[HISS] an O vacancy with added S near the interface of amorphous HfO2 on amorphous InGaZn4O7, 0.2 Å into the amorphous HfO2 from interface 1 (remark: one site in one model; includes a wider rearrangement of the stack; not checked against measurements): energy gain on capture of a free S atom (positive if bound) without change of the charge state +1 = 3.30 eV
[LAK on r2SCAN geometries] amorphous indium gallium zinc oxide with an atomic ratio of In:Ga:Zn = 2:1:2, Zn atom (bonded to 4 O; 3.60 Å from the defect) at an O vacancy (charge 0; the missing O was bonded to 2 In and 2 Zn; nearest metals Zn at 1.6 Å, Zn at 1.7 Å, In at 1.9 Å, In at 2.6 Å and Ga at 3.4 Å) (remark: such values missed their lab check; a learned potential made the glass): nuclear quadrupole coupling constant C_Q of ⁶⁷Zn = 10.0 MHz
[r2SCAN+SOC] tetragonal W2N (ditungsten nitride) [I41/amd, no. 141], structure optimized with r2SCAN (remark: the lattice has imaginary phonons at 295 K in one or more functionals): Fermi velocity averaged over the Fermi surface = 5.05 ×10⁵ m/s
[r2SCAN ΔSCF on r2SCAN+rVV10 geometries] (0001)-oriented wurtzite-phase ZnO, surface-hydroxylated to 5.6 bridging OH groups/nm², S atom (in CH3O3S; bonded to 3 O and C) of the adsorbed product of the step OH* + MeSO3H → O3SMe* + H2O, adsorbed at an areal density of 0.92/nm² (remark: not checked against measurements; the slab has an unscreened polarization field; the product may have lower forms): S 2p3/2 core-level shift relative to S bonded to 3 O and C in gas-phase MeSO3H = -2.34 eV, initial-state part of the S 2p3/2 shift (relative to S bonded to 3 O and C in gaseous MeSO3H) = -0.76 eV, final-state (screening) part of the S 2p3/2 shift (relative to S bonded to 3 O and C in gaseous MeSO3H) = -1.58 eV
[r2SCAN-D4//ωB97X-D3(BJ)] the gas-phase dissociative ionization e⁻ + Ir(MeCp)(C4H6) → Ir(C4H6) + MeCp⁺ + 2 e⁻, ligand: butadiene (remark: not checked against measurements; a ground state's spin is unsure): Eth (thermochemical, 0 K) = 13.04 eV
[RPBE//rev-vdW-DF2] dissociation of adsorbed HCl into adsorbed Cl and H on Ru(0001) (remark: no saddle was found on the path; the reactant is unbound in this method, so this means little; the top lies below the separated reactants or products): E_max(proposed path) − E(adsorbed reactant) = -0.08 eV
[LAK on r2SCAN geometries] am-InGaZnO4, In atom (bonded to 5 O at 2.09 to 2.31 Å), quenched, defect-free, sample ID 8 (remark: such values missed their lab check, which had only other elements; a learned potential made the glass): QCC C_Q for In-115 = 434 MHz
[transition-state theory on ωB97M-V//r2SCAN+rVV10] amorphous Si3N4 with 4.3×10¹⁴ cm⁻² NH2 and 4.3×10¹⁴ cm⁻² NH, reaction N-H* + RuCp2 → N-Ru(C5H5)* + CpH (RuCp2 = bis(cyclopentadienyl)ruthenium) at a full inhibitor layer of acetylacetone (enol) (bound by Hacac + NH2* → C5H7O2* + NH3; 3.4 per nm²), cell footprint 1.16 nm², gas pressure set to 10 Pa (remark: not checked against measurements; from a constrained structure, not a true saddle; its edge-sharing tetrahedra may be unusually reactive; one patch of a glass that a learned potential made; the slab has a lower form; with estimated vibrations): Arrhenius activation energy Ea with the adsorbed state as initial state, T = 250 °C = 6.44 eV, log10 of the first-order rate constant for reaction of the adsorbed species, in s⁻¹, at 250 °C = -50.3, decadic logarithm of the reaction probability per incident molecule at 250 °C = -60.7